Within HSE06 on r²SCAN geometries, an O atom (bonded to 3 In and 1 Zn; 3.74 Å from the defect) at interstitial H (charge -1; as a hydroxyl; nearest metals In at 2.7 Å, In at 2.8 Å, Ga at 3.2 Å, In at 3.5 Å and Zn at 3.5 Å) in melt-quenched amorphous InGaZnO₄ (quench rate 270 K/ps) (remark: such values missed their lab check; a learned potential made the glass; it may ionize in a larger cell; metals trap two of the electrons, and in HSE06 such forms are almost never as stable as charge +1) is found to have an oxygen-17 quadrupolar coupling C_Q of 3.37 MHz.
An O atom (bonded to 2 In and 2 Zn at 1.93 to 2.23 Å) in a-InZnO (In:Zn = 1:1) (melt-quench model no. 1, without defects) was studied in r²SCAN (remark: such values missed their lab check; a learned potential made the glass), where its oxygen-17 quadrupolar coupling C_Q equals -1.16 MHz and its quadrupolar asymmetry parameter ηQ equals 0.89.
An O atom (bonded to 4 In at 2.15 to 2.31 Å) in amorphous oxide with a metal composition of In:Ga:Zn = 3:1:1 (melt-quench model no. 2, without defects) was studied in LAK on r²SCAN geometries (remark: such values missed their lab check; a learned potential made the glass; the sign means little, as η is near 1), where its oxygen-17 quadrupolar coupling C_Q equals -1.82 MHz.
Within LAK on r²SCAN geometries, an O atom (bonded to 1 In and 3 Zn; 3.33 Å from the defect) at an O vacancy holding one H (charge -1; as H on metal; the missing O was bonded to 1 In, 1 Ga and 1 Zn; nearest metals Ga at 1.6 Å, In at 2.2 Å, Zn at 2.9 Å, In at 3.3 Å and In at 3.5 Å) in amorphous In-Ga-Zn oxide (In:Ga:Zn = 5:1:6) (remark: such values missed their lab check; a learned potential made the glass; it may ionize in a larger cell; metals trap two of the electrons, and in HSE06 such forms are almost never as stable as charge +1) is found to have an oxygen-17 quadrupolar coupling C_Q of -1.32 MHz.
Within LAK on r²SCAN geometries, an O atom (bonded to 1 In and 3 Zn; 3.76 Å from the defect) at an O vacancy holding two H (charge 0; as two H on metals; the missing O was bonded to 2 In and 1 Ga; nearest metals Ga at 1.8 Å, In at 2.1 Å, In at 2.4 Å, Ga at 3.4 Å and Zn at 3.5 Å) in amorphous In-Ga-Zn oxide (In:Ga:Zn = 3:1:2) (remark: such values missed their lab check; a learned potential made the glass; the sign means little, as η is near 1) is found to have an oxygen-17 quadrupolar coupling C_Q of 2.28 MHz.
Within r²SCAN, an O atom (bonded to 2 In and 1 Zn; 2.12 Å from the defect) at interstitial H (charge +1; as a hydroxyl; nearest metals Ga at 2.5 Å, Zn at 2.6 Å, In at 2.8 Å, In at 2.8 Å and In at 3.0 Å) in amorphous oxide with a metal composition of In:Ga:Zn = 2:2:1 (remark: such values missed their lab check; a learned potential made the glass) is found to have an oxygen-17 quadrupolar coupling C_Q of 4.44 MHz and a quadrupolar asymmetry parameter ηQ of 0.85.
An O atom (bonded to 3 Ga; 3.62 Å from the defect) at an O vacancy (charge +2; the missing O was bonded to 4 Ga; nearest metals Ga at 1.9 Å, Ga at 2.1 Å, Ga at 2.2 Å, Ga at 2.4 Å and Ga at 3.6 Å) in a-GaZnO (Ga:Zn = 5:1) was studied in HSE06 on r²SCAN geometries (remark: such values missed their lab check; a learned potential made the glass), where its oxygen-17 quadrupolar coupling C_Q equals 5.93 MHz.
Within LAK on r²SCAN geometries, an O atom (bonded to 1 Ga and 2 Zn; 2.96 Å from the defect) at an O vacancy (charge 0; the missing O was bonded to 2 Ga and 2 Zn; nearest metals Ga at 1.4 Å, Ga at 1.6 Å, Zn at 2.1 Å, Zn at 2.5 Å and Zn at 3.3 Å) in amorphous oxide with a metal composition of In:Ga:Zn = 1:3:6 (remark: such values missed their lab check; a learned potential made the glass) is found to have an oxygen-17 quadrupolar coupling C_Q of 4.36 MHz.
Within HSE06 on r²SCAN geometries, an O atom (bonded to 2 In and 1 Zn at 1.89 to 2.12 Å) in amorphous oxide with a metal composition of In:Ga:Zn = 2:1:2 (melt-quench model no. 1, without defects) (remark: such values missed their lab check; a learned potential made the glass) is found to have an oxygen-17 quadrupolar coupling C_Q of 5.95 MHz.
An O atom (of a hydroxyl; neighbours Zn at 2.02 Å (which has 4 O), In at 2.16 Å (5 O), In at 2.34 Å (6 O); H at 1.010 Å; 1.01 Å from the defect) at interstitial H (charge +1; as a hydroxyl; nearest metals Zn at 2.4 Å, Zn at 2.6 Å, Zn at 2.6 Å, In at 2.7 Å and In at 2.8 Å) in amorphous In-Zn oxide (In:Zn = 1:2) was studied in LAK on r²SCAN geometries (remark: such values missed their lab check; a learned potential made the glass; the sign means little, as η is near 1), where its oxygen-17 quadrupolar coupling C_Q equals -4.38 MHz and its quadrupolar asymmetry parameter ηQ equals 0.91.
Within r²SCAN, an O atom (bonded to 2 In and 1 Ga; 2.86 Å from the defect) at an O vacancy (charge +2; the missing O was bonded to 3 In and 1 Ga; nearest metals In at 2.2 Å, In at 2.3 Å, In at 2.4 Å, Ga at 2.4 Å and In at 3.1 Å) in amorphous oxide with a metal composition of In:Ga:Zn = 4:1:1 (remark: such values missed their lab check; a learned potential made the glass) is found to have an oxygen-17 quadrupolar coupling C_Q of 4.46 MHz and a quadrupolar asymmetry parameter ηQ of 0.25.
Within LAK on r²SCAN geometries, an O atom (bonded to 3 Ga and 1 Zn; 3.13 Å from the defect) at an O vacancy (charge +2; the missing O was bonded to 2 In and 1 Zn; nearest metals In at 2.2 Å, In at 2.5 Å, Zn at 2.7 Å, Ga at 3.4 Å and Ga at 3.5 Å) in amorphous In-Ga-Zn oxide (In:Ga:Zn = 1:3:2) (remark: such values missed their lab check; a learned potential made the glass; includes a lasting rearrangement of the glass) is found to have an oxygen-17 quadrupolar coupling C_Q of -3.14 MHz.
Within r²SCAN with semicore states, an O atom (bonded to 2 In, 1 Ga and 1 Zn at 2.01 to 2.37 Å) in amorphous oxide with a metal composition of In:Ga:Zn = 1:1:2 (melt-quench model no. 3, without defects) (remark: such values missed their lab check; a learned potential made the glass) is found to have an oxygen-17 quadrupolar coupling C_Q of 3.91 MHz.
Within r²SCAN with semicore states, an O atom (bonded to 1 In, 1 Ga and 2 Zn at 1.92 to 2.37 Å) in amorphous oxide with a metal composition of In:Ga:Zn = 4:2:3 (melt-quench model no. 4, without defects) (remark: such values missed their lab check; a learned potential made the glass) is found to have an oxygen-17 quadrupolar coupling C_Q of -2.17 MHz.
An O atom (bonded to 2 In and 2 Zn; 3.70 Å from the defect) at interstitial H (charge +1; as a hydroxyl; nearest metals Zn at 2.4 Å, Ga at 2.5 Å, In at 2.7 Å, Zn at 2.8 Å and Ga at 3.1 Å) in amorphous oxide with a metal composition of In:Ga:Zn = 2:1:1 was studied in HSE06 on r²SCAN geometries (remark: such values missed their lab check; a learned potential made the glass; the sign means little, as η is near 1), where its oxygen-17 quadrupolar coupling C_Q equals 2.85 MHz.
An O atom (bonded to 2 In and 1 Ga; 3.30 Å from the defect) at an O vacancy (charge +2; the missing O was bonded to 1 In and 2 Ga; nearest metals In at 1.8 Å, Ga at 2.1 Å, Ga at 2.9 Å, Zn at 3.2 Å and Ga at 3.3 Å) in amorphous oxide with a metal composition of In:Ga:Zn = 1:2:1 was studied in r²SCAN (remark: such values missed their lab check; a learned potential made the glass), where its oxygen-17 quadrupolar coupling C_Q equals 5.46 MHz and its quadrupolar asymmetry parameter ηQ equals 0.30.
Within r²SCAN with semicore states, an O atom (bonded to 1 In and 2 Ga at 1.82 to 2.08 Å) in a-InGaO (In:Ga = 1:2) (melt-quench model no. 2, without defects) (remark: such values missed their lab check; a learned potential made the glass) is found to have an oxygen-17 quadrupolar coupling C_Q of 4.85 MHz.
An O atom (bonded to 1 In, 1 Ga and 2 Zn; 3.49 Å from the defect) at interstitial H (charge +1; as a hydroxyl; nearest metals Zn at 2.5 Å, In at 2.6 Å, Ga at 2.7 Å, In at 2.8 Å and Zn at 2.9 Å) in amorphous oxide with a metal composition of In:Ga:Zn = 1:1:4 was studied in HSE06 on r²SCAN geometries (remark: such values missed their lab check; a learned potential made the glass), where its oxygen-17 quadrupolar coupling C_Q equals 2.58 MHz.
Within r²SCAN, an O atom (bonded to 3 Zn; 3.28 Å from the defect) at interstitial H (charge -1; as H on metal; nearest metals Zn at 1.7 Å, Zn at 1.7 Å, Zn at 2.8 Å, Ga at 2.8 Å and Zn at 3.1 Å) in a-GaZnO (Ga:Zn = 1:2) (remark: such values missed their lab check; a learned potential made the glass; usually not the lowest form at this charge) is found to have an oxygen-17 quadrupolar coupling C_Q of 3.72 MHz and a quadrupolar asymmetry parameter ηQ of 0.37.
An O atom (bonded to 4 In; 2.68 Å from the defect) at an O vacancy holding two H (charge +2; as one H on metal and a hydroxyl; the missing O was bonded to 4 In; nearest metals In at 2.1 Å, In at 2.2 Å, In at 2.7 Å, In at 3.1 Å and In at 3.5 Å) in amorphous In-Zn oxide (In:Zn = 2:1) was studied in LAK on r²SCAN geometries (remark: such values missed their lab check; a learned potential made the glass), where its oxygen-17 quadrupolar coupling C_Q equals -2.93 MHz.
Within r²SCAN, an O atom (bonded to 3 In and 1 Ga; 3.87 Å from the defect) at interstitial H (charge -1; as a hydroxyl; nearest metals In at 2.5 Å, In at 2.7 Å, In at 2.7 Å, In at 2.7 Å and In at 2.8 Å) in a-InGaO (In:Ga = 3:1) (remark: such values missed their lab check; a learned potential made the glass; it may ionize in a larger cell; metals trap two of the electrons, and in HSE06 such forms are almost never as stable as charge +1) is found to have an oxygen-17 quadrupolar coupling C_Q of -1.65 MHz and a quadrupolar asymmetry parameter ηQ of 0.44.
An O atom (bonded to 2 Ga and 1 Zn; 3.10 Å from the defect) at an O vacancy holding two H (charge +2; as one H on metal and a hydroxyl; the missing O was bonded to 3 Ga; nearest metals Ga at 1.6 Å, Ga at 2.0 Å, Ga at 2.7 Å, Ga at 3.4 Å and Ga at 3.4 Å) in a-GaZnO (Ga:Zn = 2:1) was studied in HSE06 on r²SCAN geometries (remark: such values missed their lab check; a learned potential made the glass; includes a lasting rearrangement of the glass), where its oxygen-17 quadrupolar coupling C_Q equals 5.87 MHz.
An O atom (bonded to 2 In and 2 Ga at 1.95 to 2.29 Å) in amorphous oxide with a metal composition of In:Ga:Zn = 1:4:1 (melt-quench model no. 2, without defects) was studied in HSE06 on r²SCAN geometries (remark: such values missed their lab check; a learned potential made the glass), where its oxygen-17 quadrupolar coupling C_Q equals -2.49 MHz.
Within HSE06 on r²SCAN geometries, an O atom (bonded to 2 In and 2 Ga at 1.93 to 2.15 Å) in a-InGaO (In:Ga = 1:1) (melt-quench model no. 1, without defects) (remark: such values missed their lab check; a learned potential made the glass) is found to have an oxygen-17 quadrupolar coupling C_Q of -1.91 MHz.